Calculated properties

compound & space group & method & remark & formation energy from the elements [eV per atom] \\
\hline
Ga$_{4}$CoZnSc$_{2}$ & Amm2, orthorhombic & LDA & doubtful: it includes the strain energy of another functional's geometry & -0.6 \\
SnCdCu$_{2}$Se$_{3}$Te & Ama2, orthorhombic & PBEsol & - & -0.3 \\